Calculated properties

an intermediate minimum on the potential energy surface for the gas-phase ligand exchange In(CH$_3$)$_3$ + AlH$_3$ → InH(CH$_3$)$_2$ + AlH$_2$(CH$_3$) (total spin 0, having both the existing and the new bonds) was studied in ωB97X-D3(BJ), where its entropy with respect to the infinitely separated reactants (298 K, 1 bar) equals -159.4 J/(mol K), its In–Al distance for the extra bond between the two reactants equals 2.76 Å, its MBO(In–Al) for the additional bond between reactants 1 and 2 equals 0.22 and its Hirshfeld charge of the first reactant fragment equals 0.16 e. Within RPBE on r2SCAN+rVV10 geometries, W adatom on free-standing O-doped 1H-WS$_2$ monolayer (one upper-face S replaced by O) (remark: not checked against measurements; a trap on the path costs more to leave; from below, a trap on the path costs more to leave; assumes that the spin changes freely) is found to have a top-to-bottom penetration barrier (E$_b$) from the as-landed adsorbed state of 2.44 eV and a penetration barrier from below, relative to the landing site of 2.14 eV.